Computed values

According to r2SCAN, K2IBr (P4/mmm) has a calculated smallest direct gap of 4.750 eV.
At the LAK level, HgMgSe2 (P3m1) shows a calculated smallest direct gap of 0.892 eV.
According to GW (G₀W₀@PBEsol), yttrium niobate (YNbO4) (P-4m2) has a calculated smallest direct gap of 3.291 eV. In the lab, YNbO4 (C2/c) shows a band gap of 4.1 eV.
At the PBE0 level, BaK2Si4 (Ima2) (ε_[010] = +2.4%, uniaxial) shows a calculated smallest direct gap of 2.465 eV.
According to PBEsol+U, ZnAl2O4 spinel (Fd-3m) has a calculated smallest direct gap of 4.308 eV.
According to PBEsol, GeRb2Se3 (C2/m) (ε_[001] = -2.4%, uniaxial) has a calculated smallest direct gap of 1.555 eV.
According to LDA, a 2D slab of ordered Mo0.5W0.5S2 (under an in-plane biaxial strain of +6%) has a calculated smallest direct gap of 1.250 eV.
According to GW (G₀W₀@LDA), ordered In0.5Al0.5Sb (P-4m2) (under 8 GPa pressure) has a calculated smallest direct gap of 1.514 eV.
At the HSE06 level, InN6Sc4Y (C2/m) (ε_biax = +2.4% in the (001) plane) shows a calculated smallest direct gap of 2.477 eV.
At the B3LYP level, ordered Ba0.5Sr0.5Zr0.5Ti0.5O3 (F-43m) (ε_biax = +2% in the (001) plane) shows a calculated smallest direct gap of 4.075 eV.
At the r2SCAN level, CuPt-ordered GaP0.5As0.5 (R3m) (ε_[0001] = +1.6%, uniaxial) shows a calculated smallest direct gap of 1.103 eV. When GaP0.5As0.5 (alloy, F-43m) is measured, the smallest direct gap is 2.04 eV (polycrystal, 1e+17 carriers per cm³, 300 K, electroreflectance).
At the LDA level, a 2D slab of indium(I) bromide (InBr) shows a calculated smallest direct gap of 2.294 eV.
According to HSE06, HgZn3Te4 (P3m1) has a calculated smallest direct gap of 1.089 eV.
At the HSE06 level, Cd2TiSnO6 (R3) (-1% biaxial strain in the (0001) plane) shows a calculated smallest direct gap of 4.012 eV.
According to WC, rock-salt barium selenide has a calculated smallest direct gap of 2.054 eV. When it is measured, the smallest direct gap is 3.66 eV (NaCl structure, 2 K, at X).
According to HSE06, AgAl5S8 (F-43m) (under 3 GPa pressure) has a calculated smallest direct gap of 2.434 eV.
At the PBEsol level, a 2D slab of ordered BiSbSe0.5Te2.5 (uniaxially strained by +0.75% along a shortest lattice vector) shows a calculated smallest direct gap of 0.926 eV.
At the HSE06 level, Cl4Cs2InLi (P4mm) (using the Cs2LiAgCl4 cell parameters) shows a calculated smallest direct gap of 3.269 eV.
According to HSE06@PBE, Zn4SnGeSi2N8 (P1) (-2% biaxial strain in the (001) plane) has a calculated smallest direct gap of 3.492 eV.
According to HSE06@PBE, Mg3N6Si2Sn (P31m) has a calculated smallest direct gap of 1.648 eV.
At the GW (G₀W₀@PBE) level, InN2Y (P3m1) shows a calculated smallest direct gap of 1.205 eV.
At the PBE0@PBE level, barium gallate (BaGa2O4) (Cc) (using the PbGa2O4 cell parameters) shows a calculated smallest direct gap of 5.497 eV.
At the GLLB-SC level, cubic PbTiO3 (Pm-3m) (started as Pm-3m) shows a calculated smallest direct gap of 3.039 eV.
According to optB88-vdW, ordered WSe1.5S0.5 (Cm) (ε_biax = -3% in the (100) plane) has a calculated smallest direct gap of 1.246 eV.